DFT results

When P on N's site in wurtzite InN [P63mc] (neutral) is calculated with DFT-PBEsol (remark: the host's gap nearly or wholly closes in this functional), the force constant k of the P–In stretch (3 nearest In atoms) is 9.1 eV/Å² and the bond-stretching force constant k between P and its 4th closest In atom is 8.1 eV/Å².
We ran CCSD(T)//ωB97X-D3(BJ) on the homogeneous gas-phase protolytic reaction between SiBr₄ and CH₃OH producing SiBr₃OCH₃ and HBr (remark: the same calculation in ωB97M-V missed its lab check on activation energies; its basis overbinds saddles with such heavy atoms, so the barrier is probably too low) and found that its H(TS) − H(separated reactants) at 298 K on the singlet (S = 0) surface is 60.9 kJ mol⁻¹.
We ran DFT-r2SCAN on an In atom (with a share of the trapped electrons; neighbours O at 2.05, 2.13, 2.26 and 2.32 Å; nearest metal In at 2.76 Å; 2.5 Å from the defect) at interstitial H (charge -1; as a hydroxyl; nearest metals In at 2.5 Å, In at 2.5 Å, In at 2.8 Å, Zn at 2.8 Å and In at 3.0 Å) in a-InGaZnO₄ obtained at a quenching rate of 270 K ps⁻¹ (remark: not checked against measurements; a learned potential made the glass; metals trap two of the electrons, and in HSE06 such forms are almost never as stable as charge +1; without the cell's charged background, about 0.2 eV higher per unit of positive charge; with the core hole its sign may differ) and found that its initial-state In 1s binding energy relative to the average for indium in the defect-free film is 0.08 eV and its initial-state ΔBE(In 1s) vs. the same atom without the defect is -0.06 eV.
We ran DFT-HSE06 on a Zr monovacancy (V_Zr) in monoclinic ZrHfO₄ [Pc] (atomically ordered alloy, global-minimum geometry for each charge state q) (remark: an unsure charge correction; not checked against measurements) and found that its relaxation volume in charge state -4 with the Fermi level at the valence band maximum is 10.3 Å3 and its Ω_rel for q = -4 with EF at the conduction-band minimum is 3.4 Å3.
We ran transition-state theory on rev-vdW-DF2//r²SCAN+rVV10 on the reaction O-[C3H9Si]* + HfI4 → O-HfI3* + [C3H9Si]I at a full inhibitor layer of (dimethylamino)trimethylsilane (bound by SiMe3(NMe2) + H* → SiC3H9* + C2H7N; 2.5 per nm²) on a-HfO₂ (6.7 OH/nm²) (A = 1.19 nm², P = 10 Pa) (remark: not checked against measurements; from a constrained structure, not a true saddle; one patch of a glass that a learned potential made; with estimated vibrations) and found that its log₁₀ of the net reaction rate per surface site (s⁻¹) at 150 °C, side reactions ignored is -5.5, its log₁₀ of the net reaction rate per surface site (s⁻¹) at 250 °C, side reactions ignored is -4.8 and its log₁₀ of the net reaction rate per surface site (s⁻¹) at 350 °C, side reactions ignored is -4.4.
When orthorhombic CoW₂B₂ [Immm] (crystal structure from r²SCAN, cell edges a, b, c in order of increasing length) is calculated with r²SCAN+SOC, the a-axis ρ₀λ figure of merit in the constant-mean-free-path approximation is 10.8 ×10⁻¹⁶ Ω m², the product of bulk resistivity and electron mean free path for current along b, with constant mean free path is 8.76 ×10⁻¹⁶ Ω m², the c-axis ρ₀λ figure of merit in the constant-mean-free-path approximation is 15.2 ×10⁻¹⁶ Ω m² and the ρλ (constant λ, from direction-averaged σ) is 11.0 ×10⁻¹⁶ Ω m².
When the O + Re system (two neutral atoms in free space) (lowest-lying state found, classical elastic scattering, repulsive part of the interaction, vs. relative kinetic energy) is calculated with scalar-relativistic ωB97M-V (remark: not checked against measurements), the momentum-transport cross section for collisions at 100 eV is 2.72 Å², the momentum-transport cross section for collisions at 300 eV is 1.73 Å², the momentum-transport cross section for collisions at 1000 eV is 0.923 Å² and the momentum-transport cross section for collisions at 3000 eV is 0.450 Å².
We ran HSE06 on r²SCAN geometries on an O atom (bonded to 1 Ga and 2 Zn; 2.89 Å from the defect) at an O vacancy holding one H (charge -1; as H on metal; the missing O was bonded to 1 Ga and 3 Zn; nearest metals Ga at 1.8 Å, Zn at 1.9 Å, Zn at 2.2 Å, Zn at 2.6 Å and Zn at 3.3 Å) in amorphous In-Ga-Zn oxide (In:Ga:Zn = 1:3:6) (remark: such values missed their lab check; a learned potential made the glass; metals trap two of the electrons, and in HSE06 such forms are almost never as stable as charge +1) and found that its nuclear quadrupole coupling constant C_Q of ¹⁷O is 5.79 MHz.
We ran RPBE-D3//r²SCAN+rVV10 on NF₃ on α-cristobalite SiO₂ (101) with 4.9 CH₃ groups bonded to Si per square nanometre (associative (non-dissociative) adsorption at 0.61 nm⁻²) (remark: not checked against measurements; at best metastable, as a reacted form is lower in r2SCAN+rVV10) and found that its energy of adsorption, negative when adsorption is favorable is -0.10 eV.
We ran DFT-HSE06 on an N dangling bond (backed by two Ga and one Al) near the interface of Si3N4 on the polar faces of Al0.25Ga0.75N (1.0 Å into the Al0.25Ga0.75N from interface 2, the N face, (000-1), of Al0.25Ga0.75N against Si3N4) (remark: one site in one model; this method missed its lab check) and found that its isotropic hyperfine coupling constant A_iso of the 14N nucleus with the most spin density, charge state 0 is 32.4 MHz.
When antipolar orthorhombic Hf₀.₅Zr₀.₅O₂ (Pbca) with 3.12 cat.% Gd, 3.12 cat.% Ga and charge-compensating oxygen vacancies (1.56% of O sites) (zero pressure, one Hf₁₅Zr₁₅GdGaO₆₃ SQS) is calculated with r²SCAN+rVV10, the effective coordination number around Gd is 6.9, the average bond length of Gd is 2.301 Å, the effective coordination number around Hf is 6.8, the average bond length of Hf is 2.137 Å, the effective coordination number around Zr is 6.6 and the average bond length of Zr is 2.139 Å.
When gaseous SnCl4(NH3) (name: amminetetrachlorotin) is calculated with binary-encounter-Bethe (BEB) theory on Hartree-Fock orbitals with an ωB97M-V threshold (remark: not checked against measurements), the electron-impact total ionization cross section (TICS) at 100 eV is 17.6 Å², the electron-impact total ionization cross section (TICS) at 200 eV is 13.6 Å², the electron-impact total ionization cross section (TICS) at 500 eV is 7.81 Å² and the electron-impact total ionization cross section (TICS) at 1000 eV is 4.69 Å².
When an extra Ga atom in amorphous Si2N2O (charge 0, mean over cells' lowest sites) is calculated with DD-PBE0 on r²SCAN geometries (remark: not checked against measurements; a learned potential made the glass; the guest binds to a flaw of the glass in some cells; an electronic state is unsure), the dissolution energy with respect to a free Ga atom is -1.14 eV.
When the aqueous cleavage of the Si-O bond of Si(OPO(OH)2)(OSiH3)2-OSiH3 (a cluster model of SiO2) by HF2⁻ (3 further explicit waters, etchant at 1 mol/L, an alternative to the lowest path found, associative path) is calculated with LC-ωPBE-D3(BJ)/SMD//B3LYP-D4 (remark: this method missed its lab check), the Gibbs free energy barrier at 25 °C (largest rise from the reactants or any preceding minimum) is 32.2 kJ mol⁻¹.
We ran transition-state theory on optB88-vdW//r²SCAN+rVV10 on aniline adsorbed on clean (110) surface of NiAl (simulation cell cross-section 0.92 nm²) (remark: not checked against measurements) and found that its Arrhenius E_des for intact molecular desorption at 250 °C is 0.95 eV, its log10(k_des/s⁻¹) for molecular desorption at 150 °C is 6.1, its log10(k_des/s⁻¹) for molecular desorption at 250 °C is 8.3, its log10(k_des/s⁻¹) for molecular desorption at 350 °C is 9.8 and its log10(k_des/s⁻¹) for molecular desorption at 450 °C is 10.8.
When the reaction Mo(CO)6 → Mo(CO)5* + CO at a full inhibitor layer of trichloro(propyl)silane (bound by Si(nPr)Cl3 + H* → SiC3H7Cl2* + HCl; 2.6 per nm²), less one molecule per cell, on amorphous Si3N4 with 4.3 NH2 and 4.3 NH per nm² (1.16 nm² cell) is calculated with ωB97M-V//r²SCAN+rVV10 (remark: not checked against measurements; its edge-sharing tetrahedra may be unusually reactive; one patch of a glass that a learned potential made; the slab has a lower form), the transition-state energy referenced to the reactants at infinite separation is 1.16 eV, the activation energy Ea referenced to the adsorbed state is 1.73 eV, the change in transition-state energy due to the inhibitor (inhibited − uninhibited, most favorable site on each) is 0.59 eV, the reaction energy before product desorption, relative to the separated reactants is 0.54 eV and the reaction energy between isolated reactants and isolated products is 0.67 eV.